First-principles data

Formula  Case  Theory  Remark  Vertical ionization potential [eV]  Adiabatic ionisation energy [eV]  Vertical electron affinity EA_v [eV]  Adiabatic electron affinity [eV]  Vertical detachment energy of the anion [eV]
gaseous GeMe2(vinyl)  name: dimethyl(vinyl)germanium  ωB97M-V//ωB97X-D3(BJ)  not checked against measurements  7.08  6.17  0.65  1.35  1.86